Simulation summary

Rb₂MgGeCl₆ (space group Fm3̄m, cubic) by r²SCAN+rVV10 → energy offset between the first and second valence bands 0.97 eV